Calculated properties

Compound  Space group  Case  Method  Calculated electronic band gap [eV]
CsSrP  P4/nmm  -  LDA (VWN)  0.97
Au2HgSiSTe3  Cm  -  HSE06  0.84
Ti2Co2Pd2GaAl  P-4m2  cell parameters taken from Mn2Co2Pd2GaAl  HSE03  0.00
La2LiAuIn4  Amm2  -  HSEsol+SOC  0.00